Computed values

Within DD-r2SCANH, a substitutional Sn impurity at the As site (SnAs) in SrZrAs2O8 in C2/m (substitution level 1/6) (remark: doubtful) is found to have a calculated largest spacing between adjacent energy levels near the Fermi level of 4.697 eV. RbTeS2 in P1 was studied in r2SCAN, where its formation energy from the elements equals -0.60 eV atom⁻¹. GaAl3P2Sb2 in Cm was studied in r2SCAN, where its cell volume per atom equals 24.6 Å^3/atom. Within HSE12, a (100)-oriented surface of magnesium manganese selenide Mg2MnSe3 in Imm2 (6.3-Å-thick slab) (remark: not the ground state) is found to have a maximum local spin moment of 4.545 μ_B. K2AuAgO4 in Amm2 was studied in DD-RSH-CAM, where its calculated largest spacing between adjacent energy levels near the Fermi level equals 4.374 eV and its calculated electronic gap between occupied and empty levels equals 4.374 eV. Within r2SCAN+D3(BJ), a substitutional Cl impurity at the O site (Cl(O)) (site 4 of 4) in titanium vanadium oxide Ti3VO8 in P2/m (substitution level 1/32) is found to have a net magnetic moment of the simulation cell (spin only) of 5 μ_B and a maximum local spin moment of 1.515 μ_B. Within r2SCAN+SOC, a substitutional P impurity at the O site (PO) (site 4 of 8) in hafnium tantalum titanium oxide HfTa2TiO8 in Cm (substitution level 1/24) is found to have a mean density of states in a window of roughly ±0.4 eV centred on EF of 0.245 states/eV per atom. Within HSEsol, a (0001) slab of Gd2O3 (gadolinium(III) oxide) (around 12 Å in thickness) is found to have an electron affinity (EA) of 1.91 eV.